Computed values

- Al(CH₃)₂Cl adsorbed on Al-terminated Al₃Ti(110) precovered with 15.0 F per nm², 1.4 nm² cell: r2SCAN+rVV10//rev-vdW-DF2 (remark: the same calculation in rev-vdW-DF2 missed its lab check on clean surfaces; the surface itself rearranges; the layer rearranges into a higher form than its reference, and a lower one may exist; the layer has a lower arrangement that the search missed; may include a further rebuilding of the surface) adsorbate binding energy (negative = attractive) -1.15 eV